Calculated properties

Calculations on a free-standing 1.33 nm thick (111) film of Ir (Fm$\bar{3}$m, No. 225) (6 monolayers, 300 K, transport along [10$\bar{1}$]) with PBEsol + non-self-consistent spin-orbit coupling on rescaled r²SCAN geometries (remark: not checked against measurements) yield a ballistic conductance divided by width (G$_{b}$/W) of 28.7 G₀/nm, an area-specific ballistic conductance G$_{bal}$/A of 1.68 ×10¹⁵ S/m², a ballistic G/A as a fraction of the bulk value of 0.863 and a (σ/τ)/(σ/τ)_bulk at equal constant τ of 0.635.
With RPBE on rescaled r²SCAN geometries, we obtain for a free-standing 1.07 nm thick (111) film of AlNi (Pm$\bar{3}$m, No. 221) (13-atomic-layer slab, Al termination on both surfaces, ordered H overlayer adsorbed on the upper one at a coverage of 7.1 atoms/nm², 300 K, current ∥ [10$\bar{1}$]) (remark: not checked against measurements) a ballistic conductance divided by width (G$_{b}$/W) of 10.8 G₀/nm, an area-specific ballistic conductance G$_{bal}$/A of 0.763 ×10¹⁵ S/m², a ballistic G/A as a fraction of the bulk value of 0.765, a (σ/τ)/(σ/τ)_bulk at equal constant τ of 0.587 and a ballistic conductance ratio G/G$_{clean}$ (same crystallographic direction) of 1.09.
Calculations on a free-standing 1.24 nm thick (100) film of CoSi2 (Fm-3m) (9 atomic layers, both faces Si-terminated, with 7.1 N atoms/nm² adsorbed in an ordered layer on the top face, 300 K, current along [001]) with r²SCAN (remark: not checked against measurements) yield a ballistic conductance divided by width (G$_{b}$/W) of 9.42 G₀/nm, an area-specific ballistic conductance G$_{bal}$/A of 0.589 ×10¹⁵ S/m², a ballistic G/A as a fraction of the bulk value of 0.743, a (σ/τ)/(σ/τ)_bulk at equal constant τ of 0.614 and a ballistic conductance ratio G/G$_{clean}$ (same crystallographic direction) of 0.644.
Calculations on a free-standing 1.73 nm thick (100) film of Co (Fm$\bar{3}$m, No. 225) (10 monolayers, 300 K, transport along [011]) with RPBE on rescaled PBEsol geometries (remark: not checked against measurements) yield a ballistic conductance divided by width (G$_{b}$/W) of 31.9 G₀/nm, an area-specific ballistic conductance G$_{bal}$/A of 1.39 ×10¹⁵ S/m², a ballistic G/A as a fraction of the bulk value of 0.872, a (σ/τ)/(σ/τ)_bulk at equal constant τ of 0.869 and a G↑/(G↑ + G↓) in the ballistic limit (↑ = majority spin) of 38 %.
With PBEsol on rescaled r²SCAN geometries, we obtain for a free-standing 0.84 nm thick (001) film of NiSi (Pnma, No. 62) (12 atomic planes, both sides ending in Si 0.59 Å above the adjacent Ni plane as cut, ordered Cl overlayer adsorbed on the upper side at 5.9 atoms nm⁻², current in the [100] direction at 300 K) (remark: not checked against measurements) a ballistic Landauer conductance per unit width at μ − E$_{F}$ = -0.2 eV of 4.43 G₀/nm, a ballistic Landauer conductance per unit width at μ − E$_{F}$ = -0.1 eV of 4.85 G₀/nm, a ballistic Landauer conductance per unit width at μ − E$_{F}$ = +0.1 eV of 3.93 G₀/nm and a ballistic Landauer conductance per unit width at μ − E$_{F}$ = +0.2 eV of 4.30 G₀/nm.
Calculations on a free-standing 0.37 nm thick (101) film of Al$_{2}$Cu (I4/mcm, No. 140) ([1$\bar{1}$$\bar{1}$] transport at 300 K, 6 atomic layers, two Al-terminated surfaces with an as-cut outer Al–Cu interlayer distance of 0.34 Å) with PBEsol on rescaled r²SCAN geometries (remark: not checked against measurements) yield a ballistic conductance divided by width (G$_{b}$/W) of 4.26 G₀/nm, an area-specific ballistic conductance G$_{bal}$/A of 0.880 ×10¹⁵ S/m², a ballistic G/A as a fraction of the bulk value of 0.895 and a (σ/τ)/(σ/τ)_bulk at equal constant τ of 0.470.
With r²SCAN, we obtain for a free-standing 0.24 nm thick (100) film of AlPt (P2$_{1}$3, No. 198) (2-atomic-layer slab, Al/Pt termination on both sides, each cleaved 0.92 Å above the next Al/Pt layer, in-plane current along the less conductive <100> direction at 300 K) (remark: not checked against measurements) a ballistic Landauer conductance per unit width at μ − E$_{F}$ = -0.2 eV of 4.04 G₀/nm, a ballistic Landauer conductance per unit width at μ − E$_{F}$ = -0.1 eV of 4.14 G₀/nm, a ballistic Landauer conductance per unit width at μ − E$_{F}$ = +0.1 eV of 3.46 G₀/nm and a ballistic Landauer conductance per unit width at μ − E$_{F}$ = +0.2 eV of 3.34 G₀/nm.
With r²SCAN, we obtain for a free-standing 4.05 nm thick (110) film of Cu (Fm$\bar{3}$m, No. 225) (32 monolayers, 300 K, transport along [1$\bar{1}$0]) (remark: not checked against measurements) a ballistic Landauer conductance per unit width at μ − E$_{F}$ = -0.2 eV of 59.5 G₀/nm, a ballistic Landauer conductance per unit width at μ − E$_{F}$ = -0.1 eV of 59.4 G₀/nm, a ballistic Landauer conductance per unit width at μ − E$_{F}$ = +0.1 eV of 60.9 G₀/nm and a ballistic Landauer conductance per unit width at μ − E$_{F}$ = +0.2 eV of 61.5 G₀/nm.
Calculations on a free-standing 0.23 nm thick (111) film of Al (Fm$\bar{3}$m, No. 225) (1 monolayer, 300 K, transport along [10$\bar{1}$]) with r²SCAN (remark: not checked against measurements) yield a ballistic Landauer conductance per unit width at μ − E$_{F}$ = -0.2 eV of 6.19 G₀/nm, a ballistic Landauer conductance per unit width at μ − E$_{F}$ = -0.1 eV of 6.41 G₀/nm, a ballistic Landauer conductance per unit width at μ − E$_{F}$ = +0.1 eV of 6.44 G₀/nm and a ballistic Landauer conductance per unit width at μ − E$_{F}$ = +0.2 eV of 6.32 G₀/nm.
With PBEsol on rescaled r²SCAN geometries, we obtain for a free-standing 1.12 nm thick (10-10) film of MoP (P$\bar{6}$m2, No. 187) ([0001] transport at 300 K, asymmetrically terminated film of 8 atomic planes, P-terminated top side decorated with ordered H adatoms at an areal density of 9.7 nm⁻²) (remark: not checked against measurements) a ballistic Landauer conductance per unit width at μ − E$_{F}$ = -0.2 eV of 9.58 G₀/nm, a ballistic Landauer conductance per unit width at μ − E$_{F}$ = -0.1 eV of 7.61 G₀/nm, a ballistic Landauer conductance per unit width at μ − E$_{F}$ = +0.1 eV of 7.13 G₀/nm and a ballistic Landauer conductance per unit width at μ − E$_{F}$ = +0.2 eV of 7.96 G₀/nm.
Calculations on a free-standing 1.17 nm thick (11-20) film of NTa (P$\bar{6}$m2, No. 187) (8 monolayers, 300 K, transport along [1$\bar{1}$00]) with r²SCAN (remark: not checked against measurements; magnetic here, unlike the bulk, perhaps spuriously; functionals differ widely on its moments; another spin state competes) yield a ballistic Landauer conductance per unit width at μ − E$_{F}$ = -0.2 eV of 3.37 G₀/nm, a ballistic Landauer conductance per unit width at μ − E$_{F}$ = -0.1 eV of 3.03 G₀/nm, a ballistic Landauer conductance per unit width at μ − E$_{F}$ = +0.1 eV of 2.24 G₀/nm and a ballistic Landauer conductance per unit width at μ − E$_{F}$ = +0.2 eV of 2.01 G₀/nm.
With PBEsol on rescaled r²SCAN geometries, we obtain for a free-standing 0.66 nm thick (111) film of Rh (Fm$\bar{3}$m, No. 225) (3-atomic-layer slab, ordered N adsorption on the top side at a coverage of 8 × 10¹⁴ atoms/cm², conduction along [10$\bar{1}$] at 300 K) (remark: not checked against measurements; functionals differ widely on its moments) a ballistic Landauer conductance per unit width at μ − E$_{F}$ = -0.2 eV of 12.4 G₀/nm, a ballistic Landauer conductance per unit width at μ − E$_{F}$ = -0.1 eV of 12.1 G₀/nm, a ballistic Landauer conductance per unit width at μ − E$_{F}$ = +0.1 eV of 10.8 G₀/nm and a ballistic Landauer conductance per unit width at μ − E$_{F}$ = +0.2 eV of 11.0 G₀/nm.